Simulation summary

amorphous InGaZnO4, O atom (bonded to 1 In, 1 Ga and 1 Zn; 3.04 Å from the defect) at an O vacancy (charge +2; the missing O was bonded to 2 In and 1 Ga; nearest metals In at 2.3 Å, In at 2.5 Å, Ga at 3.0 Å, In at 3.2 Å and Ga at 3.4 Å)
functional: LAK on r²SCAN geometries
remark: such values missed their lab check; a learned potential made the glass
quadrupole coupling C_Q of ¹⁷O: 4.64 MHz